Computed values

We ran HSE06 on the point defect $\mathrm{Os_{Al}}$ in wurtzite aluminium nitride (P6$_3$mc, #186) (charge +3, spin 1, about C3v symmetry, nucleus: Os with 4 N at 1.86 to 1.90 Å, part of the defect and with the most spin) and found that its net spin on the atom (in its Voronoi cell) is 1.163 electrons, its net s spin on the atom (in its PAW sphere) is 0.073 electrons, its net p spin on the atom (in its PAW sphere) is 0.003 electrons, its net d spin on the atom (in its PAW sphere) is 1.170 electrons and its net f spin on the atom (in its PAW sphere) is -0.010 electrons.
When Zn$_2$SnO$_4$ (P$_{4122}$) doped with 1.5×10^21 cm^-3 W on Sn sites (12.5% substitution) (periodically repeated neutral dopants, lattice constants fixed at the undoped r2SCAN values, no SOC) is calculated with HSE06 on r2SCAN geometries (remark: not checked against measurements), the mean energy of the majority-spin W d level in the conduction band (above the valence band edge) is 5.14 eV, the bottom of the majority-spin W d level in the conduction band (above the valence band edge) is 4.96 eV, the top of the majority-spin W d level in the conduction band (above the valence band edge) is 5.20 eV, the filling of the majority-spin W d level in the conduction band is 0.0 % and the share on W of the majority-spin W d level in the conduction band is 73 %.
When the point defect $\mathrm{W_{Si}}$ in 3C-carborundum (F$\bar{4}$3m, #216) (3C polytype, charge +1, spin 1/2, about D2d symmetry, nucleus: Si with 4 C at 1.88 to 1.89 Å, 5.34 Å from the atom with the most spin, mean of 8 alike) is calculated with DD-PBE0 on HSE06 geometries, the net spin on the atom (in its Voronoi cell) is 0.001 electrons.
We ran r²SCAN on an O atom (bonded to 1 In and 3 Zn; 3.07 Å from the defect) at an O vacancy (charge +2; the missing O was bonded to 1 In and 2 Zn; nearest metals Zn at 2.0 Å, Zn at 2.1 Å, In at 2.3 Å, Zn at 3.2 Å and In at 3.6 Å) in amorphous indium zinc oxide with an atomic In:Zn ratio of 5:1 (remark: not checked against measurements; a learned potential made the glass; without the cell's charged background, about 0.2 eV higher per unit of positive charge; with the core hole its sign may differ) and found that its initial-state O 1s binding-energy shift (relative to its element's mean in the defect-free film) is -0.12 eV and its initial-state O 1s binding-energy shift (relative to the same atom without the defect) is 0.16 eV.
We ran HISS + transition-state theory with a kT/h prefactor on an interface-adjacent O vacancy for o-Hf$_{0.5}$Zr$_{0.5}$O$_2$(100) on a-Al$_2$O$_3$ (2.3 Å into the amorphous Al2O3 from interface 1, total charge 0, reaction: the O vacancy + H2 → 2 H on its cations) (remark: one path at one site in one model; not checked against measurements) and found that its log10 of the zero-point-corrected forward rate per second (at 125 °C) is 1.5, its log10 of the zero-point-corrected forward rate per second (at 400 °C) is 6.4, its log10 of the zero-point-corrected reverse rate per second (at 125 °C) is -15.3 and its log10 of the zero-point-corrected reverse rate per second (at 400 °C) is -3.5.
We ran r²SCAN on a pair of substitutional titanium (replacing aluminum) and interstitial oxygen atoms in ruthenium monoaluminide (Pm$\bar{3}$m, #221) (CsCl structure type, 108 lattice sites, pair separation 3.43 Å, no common host nearest neighbours, O with 2 Al and 2 Ru nearest neighbours) (remark: not checked against measurements) and found that its binding energy (positive if they attract) is -0.065 eV.
When a $\mathrm{O_{i}}$-$\mathrm{V_{Al}}$ pair in Pt$_2$Al$_3$ (P$\bar{3}$m1, #164) (V_Al at Wyckoff 2d) is calculated with RPBE (remark: not checked against measurements; a lower pair with a displaced host atom isn't counted; only metastable, as the same atoms are lower as a pair), the formation energy relative to that of O's most stable site (extreme Pt-rich limit, where a native defect costs no energy) is 0.69 eV, the formation energy relative to that of O's most stable site (extreme Al-rich limit, where a native defect costs no energy) is 4.06 eV and the formation energy relative to that of O's most stable site (chemical potentials midway between their two extremes) is 2.10 eV.
When TiO$_2$ (anatase, 16 f.u.) with Ti partially replaced by 1 Be and 1 W (energetically preferred among sampled configurations, mechanically free) is calculated with HSE06 on r2SCAN+rVV10 geometries (remark: the same calculation in r2SCAN+rVV10 missed its lab check; the rutile cell is partly reconstructed; the rutile cell can't hold a distortion that may lower it; these methods wrongly put other TiO2 phases below rutile), the energy relative to the rutile phase is -49.7 meV per formula unit.
When Ti diffusion by exchange with a vacancy in nickel disilicide (Fm$\bar{3}$m, #225) (on the Ni sublattice, in a pair with one Ni vacancy) is calculated with PBEsol on r2SCAN geometries (remark: not checked against measurements), the solute-vacancy binding energy (positive if they attract) is 0.86 eV.
When a Ga atom (bonded to 5 O at 1.84 to 2.22 Å) in amorphous In-Ga-Zn oxide (In:Ga:Zn = 1:4:1) (defect-free, quenched sample 4) is calculated with LAK on r2SCAN geometries (remark: such values missed their lab check; a learned potential made the glass), the quadrupole coupling C_Q of ⁷¹Ga is -6.7 MHz.
When an I atom (bonded to Sn; one of 4 alike) of gaseous tin tetraiodide (SnI4) (isolated, in vacuum) is calculated with all-electron r2SCAN ΔSCF on r2SCAN+rVV10 geometries, the core-level I 3d5/2 binding-energy shift (relative to I bonded to H in gaseous HI) is -1.11 eV.
When a Ga vacancy near the interface of HfO2 on GaN(0001) (3.5 Å into the GaN from interface 1, the Ga face, (0001), of GaN against HfO2, at a site bonded to 4 N) is calculated with HSE06 (remark: one site in one model; the defect moves or rebonds away from this site; this method missed its lab check), the isotropic N-14 hyperfine coupling of the atom with the most spin (charge state +4) is 100.3 MHz.
We ran HSE06 on tetragonal (P42/nmc) HfO2 with Mg on 3.12% of the cation sites, compensating vacancies on 1.56% of the O sites and uncompensated vacancies on 1.56% of the O sites (stress-free, one quasi-random Hf31MgO62 cell) (remark: the same calculation in r2SCAN+rVV10 missed its lab check; the tetragonal cell is distorted, and is tetragonal only on average; the cell is held, and may deform if free; linear only in small fields; functionals disagree widely) and found that its mean static permittivity (at fixed strain) is 61.5, its lowest principal static permittivity (at fixed strain) is 18.9, its middle principal static permittivity (at fixed strain) is 50.2 and its highest principal static permittivity (at fixed strain) is 115.6.
When an F atom (bonded to 3 Mg of the surface) of reacted WF6 (split into F5OW (with O from the slab, with no bond to the surface) and F (on Mg)) on hydroxylated MgO(111), with 13.1 bridging OH per nm² (coverage 1.09 per nm²) is calculated with HSE06 ΔSCF on r2SCAN+rVV10 geometries (remark: not checked against measurements; other products may be lower), the core-level F 1s binding-energy shift (relative to F bonded to W in gaseous WF6) is -6.07 eV.
When a neutral Te atom on As's site in clean GaAs(001)-c(4×4)β (1.28 nm² cell) is calculated with HSE06-D3(BJ)//r2SCAN+rVV10 (remark: r2SCAN+rVV10 missed its lab check; may include the trapping of the dopant's carrier), the segregation energy from the eighth atomic layer to the top atomic layer (negative if favourable) is -0.65 eV, the segregation energy from the eighth atomic layer to the second atomic layer (a fourfold site next to two anions) (negative if favourable) is -0.52 eV, the segregation energy from the eighth atomic layer to the second atomic layer (a threefold site next to one anion) (negative if favourable) is -1.11 eV, the segregation energy from the eighth atomic layer to the fourth atomic layer (negative if favourable) is -0.44 eV and the segregation energy from the eighth atomic layer to the sixth atomic layer (negative if favourable) is -0.15 eV.
We ran r²SCAN on the recoil ejection of Si from the surface of bare CoSi2(111), ending in a Si-Co-Si trilayer (kick along the outward normal to the Si atom, which has 3 Si-Si and 3 Si-Co bonds to the surface and is outermost, 1.10 nm² cell at 0 K) (remark: not checked against measurements) and found that its frozen-atom removal energy (to take neutral Si far away with every atom frozen) is 6.19 eV.